Calculated properties

binary-encounter-Bethe (BEB) theory on G0W0 levels//ωB97X-D3(BJ) predicts that gaseous AlF3(NHMe2) (name: (dimethylamine)trifluoroaluminium) (remark: this method missed its lab check) has a total electron ionization (EI) cross-section maximum of 13.4 Å².
transition-state theory on HSE06-D3(BJ)//r²SCAN+rVV10 with a CCSD(T) cluster correction predicts that the etch step (*Si)3CH + NF2(g) → (*Si)3C• + NHF2(g) (NF2• taking H) on 4H-SiC(000-1) surface with each topmost C atom terminated by one H atom (0.98 nm² surface cell) (remark: this method missed its lab check on barriers; on the hexagonally stacked one of this polytype's two terraces; semilocal DFT tends to lower or remove radicals' barriers; the products lie above the transition state) has a log10 reaction rate (s⁻¹ per free site, from gas, 1 Torr, 25 °C) of -12.0, a log10 reaction rate (s⁻¹ per free site, from gas, 1 Torr, 250 °C) of -5.7 and a log10 reaction rate (s⁻¹ per free site, from gas, 1 Torr, 600 °C) of -2.2.
PW6B95-D3(BJ)//ωB97X-D3(BJ) gives the gas-phase reaction Mo(CO)5 + Si(NH2)(OSiH3)3 → MoH(NHSi(OSiH3)3)(CO)5 (second reactant: a molecular model of an amino group on oxide; surface modeled: silicon oxynitride) (remark: not checked against measurements; the pair has a much lower bound form, so the molecule may stay on the site instead; the path may end in a higher isomer of the product) a heat of reaction ΔH at 298 K of 22.1 kJ/mol.
r²SCAN on r²SCAN+rVV10 geometries gives an O atom (bonded to 3 Ti of the surface; one of 4 alike) of reacted RuO4 (split into Ru (on Ti) and 4 × O (on Ti)) on bare TiN(111), ending in Ti (coverage 1.08 per nm²) (remark: other products may be lower) an initial-state Bader charge of O (no core hole) of -1.22 e, a Bader atomic charge q(O) in the core-hole final state, hole charge counted of -0.81 e, an extra electrons in the adsorbate's Bader volumes with the core hole relative to the ground state (overestimate of charge transfer) of 0.63 and an initial-state ΔBE(O 1s) range across like atoms (max − min) of 0.10 eV.
HSE predicts that a defect pair of a Zr substitutional on La and an O monovacancy in A-type lanthana (charge 0, spin 1/2, on the O site with 4 La at a mean 2.39 Å, about Cs symmetry, nucleus: O with 1 Zr at 2.06 Å and 3 La at 2.37 to 2.46 Å, 2.06 Å from the atom with the most spin, mean of 2 alike) (remark: this charge is never the stable one) has a ¹⁷O principal hyperfine coupling constant (smallest in magnitude) of 2.12 MHz, an intermediate-magnitude principal value of the ¹⁷O hyperfine tensor of 2.32 MHz, a principal component of A(¹⁷O) with the largest absolute value of -9.97 MHz and a core-polarization contribution to the ¹⁷O isotropic hyperfine coupling constant of 2.75 MHz.
rev-vdW-DF2 predicts that atomic hydrogen occupying a subsurface interstice of the stepped Rh(211) facet (H coverage 15.5 atoms/nm² (11 per cell), most weakly bound atom at its most stable subsurface site within 2.15 Å of the surface, the rest staying adsorbed) (remark: this method missed its lab check on pure metals) has an energy relative to adsorbed H of 0.58 eV.
r²SCAN gives an O atom (bonded to 1 In and 2 Ga; 2.61 Å from the defect) at an O vacancy with one H 3.9 Å away (charge -1; as H on metal; the missing O was bonded to 1 In, 2 Ga and 1 Zn; the metals nearest to the vacant site are Ga at 1.8 Å, In at 2.0 Å, In at 2.2 Å, Zn at 2.5 Å and In at 3.2 Å) in amorphous mixed oxide of indium, gallium and zinc in the atomic proportions 1:2:1 (remark: such values missed their lab check; a learned potential made the glass; the structure isn't a minimum in HSE06; metals trap two of the electrons, and in HSE06 such forms are almost never as stable as charge +1) a ¹⁷O C_Q of 6.27 MHz and an EFG asymmetry parameter η of 0.13.
HSE predicts that a defect pair of Ga on the As site and a S substitutional on As in zinc-blende gallium(III) arsenide (lowest-energy configuration for each charge state) (remark: the spin is unsure) has a ΔEf (q = +1, EF = E_VBM) at a hydrostatic volume change ΔV/V0 = -1.5% of 20 meV, a ΔEf (q = +1, EF = E_VBM) at a hydrostatic volume change ΔV/V0 = +1.5% of -23 meV, a strain-induced change in formation energy of the defect in charge state +1 with the Fermi level at the valence band maximum, most favourable orientation, (001) biaxial strain of -2% of 30 meV, a strain-induced change in formation energy of the defect in charge state +1 with the Fermi level at the valence band maximum, most favourable orientation, (001) biaxial strain of +2% of 57 meV, a change in defect formation energy at -1% strain under uniaxial stress along [110] for charge state +1, most favorable orientation, Fermi level at the VBM of 43 meV and a change in defect formation energy at +1% strain under uniaxial stress along [110] for charge state +1, most favorable orientation, Fermi level at the VBM of -6 meV.
DD-RSH-CAM gives a S substitutional on O in monoclinic zirconium dioxide (at the 4e position, surrounded by 3 zirconium and 1 oxygen atoms averaging 2.21 Å away) (remark: an unsure finite-size correction) an E(6+/4+) - E_VBM of 1.99 eV.
r²SCAN predicts that tungsten at a Σ7 (321)[-111] symmetrical tilt grain boundary in face-centered cubic iridium (occupying Ir lattice sites, 3.62 solutes per nm²) (remark: the solute's site lies off the boundary plane) has a nearest-neighbor W-Ir distance (shortest) of 2.61 Å, a net Bader charge of the W solute atom of 1.34 e and an expansion normal to the boundary relative to the clean boundary of 0.02 Å.
r²SCAN predicts that an In atom (bonded to 6 O at 2.02 to 2.39 Å) in In-Ga-O in the amorphous phase (In:Ga at. ratio 1:2) (non-defective cell, melt-quench realization 5) (remark: such values missed their lab check, which had only other elements; a learned potential made the glass; the sign means little, as η is near 1) has a C_Q(¹¹⁵In) of -314 MHz and an EFG asymmetry parameter η of 0.95.
r²SCAN+rVV10 predicts that the band of the bend of OH bonded to Si (mixed with the Si-O stretch of OH bonded to Si; motion of the slab's own bonds; the 3rd highest in wavenumber of 3 such; one mode per cell) at the reacting site before the step Mg-O-H* + HfCl4 → Mg-O-HfCl3* + HCl (earlier: MgCp2 binds at O-H and loses Cp as CpH, then H2O replaces the grafted group's Cp with OH, releasing CpH) on α-cristobalite SiO2(101) slab bearing 4.9 single silanols (≡Si-OH) per square nanometer of surface (cell area 1.6 nm²) (remark: not checked against measurements; other bonds also changed, which the equation doesn't show) has an infrared intensity per cell for polarization perpendicular to the surface of 0.0 km/mol.
r²SCAN predicts that Bi diffusion by exchange with a vacancy in IrO2 (iridium dioxide) (P4_2/mnm) (on the Ir sublattice, in a pair with one Ir vacancy) (remark: not checked against measurements) has a vacancy–solute binding energy, positive for attraction of 0.56 eV.
PBE0-D3(BJ)//ωB97X-D3(BJ) predicts that the reactant complex of the gas-phase abstraction Mo(PhMe)2 + H → Mo(cyclo[C(CH2)CHCHCHCHCH])(PhMe) + H2 (doublet) (remark: not checked against measurements) has a ΔH(298 K) relative to separated reactants of -1.3 kJ/mol.
r²SCAN predicts that Si-site La near the boundary between SiO2 and polar-face 4H-SiC (0.9 Å into the 4H-SiC from interface 2, the C face, (000-1), of 4H-SiC against SiO2, at a site bonded to 4 C, Fermi level at the VBM of 4H-SiC, against double hcp La and Si) (remark: one site in one model; includes a wider rearrangement of the stack; not converged with the cell's size; its depth differs with its charge; not checked against measurements) has an E_form(q = -3) of 9.46 eV.
r²SCAN predicts that an O atom (bonded to 2 In and 2 Zn; 2.93 Å from the defect) at interstitial H (charge +1; as a hydroxyl; nearest metals Zn at 2.4 Å, In at 2.5 Å, Zn at 2.5 Å, In at 2.6 Å and Zn at 2.7 Å) in amorphous mixed oxide of indium, gallium and zinc in the atomic proportions 1:1:4 (remark: not checked against measurements; a learned potential made the glass; includes a lasting rearrangement of the glass; without the cell's charged background, about 0.2 eV higher per unit of positive charge; with the core hole its sign may differ) has an O 1s BE shift (initial state only) vs. mean O BE of the defect-free film of -0.24 eV and an initial-state contribution to the O 1s binding energy shift, referenced to the same atom with no defect present of -0.02 eV.
r²SCAN predicts that an O atom (bonded to 3 In and 1 Zn at 2.10 to 2.24 Å) in amorphous In-Ga-Zn oxide (In:Ga:Zn = 2:1:2) (defect-free, quenched sample 6) (remark: such values missed their lab check; a learned potential made the glass) has a ¹⁷O C_Q of 2.18 MHz and an EFG asymmetry parameter η of 0.47.
HSE06+D3(BJ)//r²SCAN+rVV10 predicts that Ti_2 on clean rutile TiO2(110) (lowest-energy structure found, unreacted with the surface) (remark: the same calculation in r2SCAN+rVV10 missed its lab check; the intact adatom is only metastable; rests on an intact structure that is metastable against reacting with the surface; the program warned about an electronic state; depends on the slab's thickness) has a per-atom dissociation energy of the supported cluster into isolated adatoms of -0.09 eV and an adatom detachment energy (one atom, final state an isolated adatom) of -0.18 eV.
PBEsol on HSE06 geometries predicts that a defect pair of a C substitutional on O and a Ti substitutional on Hf in HfO2 (hafnia) (Pca2_1) (charge +1, spin 1/2, on the O site with 3 Hf at a mean 2.10 Å, about C1 symmetry, nucleus: C with 1 O at 1.41 Å, 1 Ti at 1.94 Å and 1 Hf at 2.28 Å, part of the defect and with the most spin) (remark: this charge is never the stable one; the electron may be partly the host's own) has an isotropic HFCC for ¹³C of 41.9 MHz, an anisotropic ¹³C HFC A_aniso (A∥ = A_iso + 2A_aniso) of 48.6 MHz and a net unpaired spin inside the atomic Voronoi polyhedron of 0.544 electrons.
collision-limit rate theory on ωB97M-V//ωB97X-D3(BJ) predicts that the homogeneous gas reaction in which Ni(CO)3 oxidatively adds SiHCl3 to afford NiH(SiCl3)(CO)3 (remark: this method missed its lab check on rates; no saddle was found, and the real rate may be far lower; may be far slower at low pressure; the bond is only partly broken in the product) has a log10 of an upper bound on the high-pressure-limit rate coefficient in cm³ molecule⁻¹ s⁻¹ at 100 °C of -10.9, a log10 of an upper bound on the high-pressure-limit rate coefficient in cm³ molecule⁻¹ s⁻¹ at 200 °C of -11.7, a log10 of an upper bound on the high-pressure-limit rate coefficient in cm³ molecule⁻¹ s⁻¹ at 300 °C of -12.2 and a log10 of an upper bound on the high-pressure-limit rate coefficient in cm³ molecule⁻¹ s⁻¹ at 400 °C of -12.4.
TASK on r²SCAN geometries predicts that beta-Ga2O3 (C2/m) containing 3.2×10²¹ manganese atoms per cubic centimeter in place of 8.33% of its gallium atoms (periodic neutral impurity centers of C1h symmetry, 6 O in the first coordination shell, pristine r2SCAN lattice vectors, non-SOC calculation) (remark: not checked against measurements; another form is close in energy, and other methods may prefer it) has a calculated second-lowest majority-spin in-gap impurity band, mean energy above the VBM of 2.45 eV, a calculated lower edge of the second-lowest majority-spin in-gap impurity band relative to the valence band maximum of 2.26 eV, a calculated maximum energy of the second-lowest majority-spin in-gap impurity band above the VBM of 2.55 eV, an occupation fraction of the 2nd-lowest majority-spin gap-state band of 0.0 %, a Mn character of the second-lowest majority-spin impurity band in the band gap of 61 % and a contribution of the neighbors of Mn to the second-lowest majority-spin impurity band in the gap of 31 %.
HSE predicts that a defect pair of a Li substitutional on Zn and F at an interstitial site in InGaZnO4 (IGZO) (P2/m) (Ga and Zn ordered in rows, charge +1, spin 3/2, about C1 symmetry, nucleus: In with 6 O at 2.15 to 2.25 Å, 5.08 Å from the atom with the most spin) has a CQ(¹¹⁵In) of 198 MHz, an EFG asymmetry parameter η of 0.62 and a net unpaired spin inside the atomic Voronoi polyhedron of -0.001 electrons.
r²SCAN+rVV10 predicts that one adsorbed Ag atom on a (111)-oriented Cu substrate compressed by 1.5% along both in-plane directions has a closest Cu separation at the energetically most favourable adsorption site of 2.54 Å, a perpendicular height over the clean surface's highest atom, in the most favorable site of 2.06 Å, a net atomic charge from Bader analysis at the most stable site of 0.04 e, a magnitude of the Hirshfeld atomic spin population N↑ − N↓ of the adatom at the minimum-energy site of 0.00 μB and an energy in the hcp hollow less that in the fcc hollow of 0.007 eV.
r²SCAN+rVV10 predicts that 2H-MoTe2 (P63/mmc) with V on 4.17% of the Mo sites (5.4×10²⁰ cm⁻³) (bulk layered crystal, periodic array of neutral dopants, at the undoped r2SCAN+rVV10 lattice, site symmetry -6m2) (remark: not checked against measurements; the moment in the relaxation may come from a coarse k-mesh) has a net magnetisation per impurity atom of 0.70 μB.